{"formula": "near-interface V_O for SiO2 on the polar c-plane faces of 4H-SiC", "case": "3.5 Å into the amorphous SiO2 from interface 1, the Si face, (0001), of 4H-SiC against SiO2, total charge 0, reaction: Si-Si + NH3 → Si-NH2 + H-Si", "xc": "r2SCAN+rVV10", "remark": "one path at one site in one model; the bonds that change differ from those named; more than one step, with one saddle converged; not checked against measurements", "forward reaction barrier [eV]": 3.75, "reverse reaction barrier [eV]": 4.16}
{"formula": "interstitial W solute atom in hydrogen-containing amorphous silicon nitride (SiN:H, 20% H)", "case": "midgap Fermi level", "xc": "r2SCAN+rVV10 on r2SCAN geometries", "remark": "not checked against measurements; the glass is a bond-switching model; no lower charge was tried", "energetically favoured charge state [e]": 0.00}
{"formula": "iridium monosilicide", "sg": "Pnma, No. 62", "case": "vacancy-assisted Bi migration, Si-substitutional, in a pair with V_Si, axes chosen so that c > a > b, rich limits at Δμi = 0 or zero vacancy formation energy, whichever is reached first, without other compounds", "xc": "optB86b-vdW on r2SCAN geometries", "remark": "the same calculation in r2SCAN missed its lab check; an upper bound; diffusion in real samples may be far faster", "activation energy of diffusion with equilibrium vacancies, Ir-rich [eV]": 3.06, "activation energy of diffusion with equilibrium vacancies, Si-rich [eV]": 4.36}
{"formula": "aqueous cleavage of the Si-O bond of Si(OH)2-O in the ring Si(OH)2O(SiH2O)4 (a cluster model of SiO2) by OH⁻ with N(CH3)4⁺", "case": "explicit solvation by 3 extra waters, 1 molar etchant in preassociated form, associative channel", "xc": "PBE0-D3(BJ)/SMD//B3LYP-D4", "remark": "this method missed its lab check; the change with temperature is unreliable", "base-10 logarithm of the per-bond Eyring rate in s⁻¹ at 80 °C and a pre-associated etchant concentration of 1 mol L⁻¹": 2.1}
{"formula": "hydroxylated m-HfO2(-111) with 2.3 terminal and 2.3 bridging OH groups per nm²", "case": "band of the bend of OH bonded to Hf and In (the lower in wavenumber of 2 such; one mode per cell) at the reacting site after the step O-H* + InMe3 → O-InMe2* + CH4, simulation cell of 1.3 nm²", "xc": "rev-vdW-DF2", "remark": "not checked against measurements; the product may have lower forms", "integrated IR absorption intensity per cell, polarised along the surface normal [km/mol]": 0.1}
{"formula": "one excess Ir atom in amorphous Si-rich silicon nitride (SiN) hydrogenated to 13 at.% H", "case": "midgap Fermi level", "xc": "r2SCAN", "remark": "not checked against measurements; the glass is a bond-switching model; no lower charge was tried", "energetically favoured charge state [e]": -1}
{"formula": "gaseous HfF4(OH2)", "case": "name: aquatetrafluorohafnium", "xc": "binary-encounter-Bethe (BEB) theory on G0W0 levels//ωB97X-D3(BJ)", "remark": "not checked against measurements", "electron-impact ionisation rate coefficient for Maxwellian electrons at kT = 2 eV [m³/s]": 3.6e-17, "electron-impact ionisation rate coefficient for Maxwellian electrons at kT = 3 eV [m³/s]": 5.8e-16, "electron-impact ionisation rate coefficient for Maxwellian electrons at kT = 5 eV [m³/s]": 6.4e-15, "electron-impact ionisation rate coefficient for Maxwellian electrons at kT = 10 eV [m³/s]": 4.8e-14}
{"formula": "amorphous In2O3", "case": "O atom (bonded to 3 In; to 4 In without the defect; 3.25 Å from the defect) at interstitial H (charge +1; as a hydroxyl; nearest metals In at 2.5 Å, In at 2.6 Å, In at 2.7 Å, In at 2.8 Å and In at 3.0 Å)", "xc": "HSE06 on r2SCAN geometries", "remark": "such values missed their lab check; a learned potential made the glass", "nuclear quadrupole coupling constant C_Q of ¹⁷O [MHz]": 2.88}